DFT results

crystal; space group; theory; static k value; lab value
Sr2ScO3Cl; P4/nmm; r2SCAN meta-GGA; 25.8; -
orthorhombic AgFe(SeO3)2; Pna2_1, orthorhombic; r2SCAN+U and HSE06; 10.5; -
orthorhombic divanadium pentoxide; Pnma, orthorhombic; r2SCAN and r2SCAN+rVV10; 14.8; V2O5 (Pmmn): static permittivity 13.84
hexagonal Al3BC; P6_3/mmc, hexagonal; r2SCAN meta-GGA; 86.4; -
SrSnO3; Imma; r2SCAN meta-GGA; 17.0; SrSnO3 (Pnma): static permittivity 12 (ceramic)
tetragonal Cu2MnSiTe4; I-42m, tetragonal; r2SCAN+rVV10 and PBEsol+U; 13.0; -
delafossite-type copper tantalum nitride; -; r2SCAN meta-GGA; 138.0; -
tetragonal MgCd4O5 (magnesium cadmium oxide); I-4, tetragonal; r2SCAN meta-GGA; 9.9; -
orthorhombic SrNb2O4 (strontium niobium oxide); Pbcm, orthorhombic; r2SCAN meta-GGA; 11.7; -
hexagonal SrTa4O11 (strontium tantalum oxide); P6_322, hexagonal; r2SCAN meta-GGA; 39.9; -
tetragonal La5InSe8 (lanthanum indium selenide); I-4, tetragonal; r2SCAN and r2SCAN+rVV10; 25.0; -
Mo3Se4S2; P3m1; r2SCAN and r2SCAN+rVV10; 12.2; -
trigonal GeAsTe3; P-31m, trigonal; r2SCAN and r2SCAN+rVV10; 70.1; -
monoclinic Ag2In2Te3S; C2, monoclinic; r2SCAN and r2SCAN+rVV10; 11.9; -
tetragonal MgCdZn2O4 (magnesium cadmium zinc oxide); I-42m, tetragonal; r2SCAN meta-GGA; 8.6; -
orthorhombic intermetallic BaCaSn; Pnma, orthorhombic; r2SCAN meta-GGA; 26.0; -
tetragonal Cs2PdI2Cl4; I4/mmm, tetragonal; r2SCAN and r2SCAN+rVV10; 17.8; -
ScNbO4; Pnc2; r2SCAN meta-GGA; 25.2; -
benitoite-type BaSi4O9; -; r2SCAN meta-GGA; 7.9; -
yellow-phase rubidium tin triiodide; Pnma, orthorhombic; r2SCAN and r2SCAN+rVV10; 19.5; -
triclinic Cs4B9S9; P-1, triclinic; r2SCAN meta-GGA; 6.4; -
hexagonal Li8CoO6 (lithium cobalt oxide); P6_3cm, hexagonal; r2SCAN+U and HSE06; 7.6; -
monoclinic Sr2V3O9 (strontium vanadium oxide); P2_1/c, monoclinic; r2SCAN+U and HSE06; 13.4; -
SrMnIrO6; P312; r2SCAN+U and HSE06; 15.0; -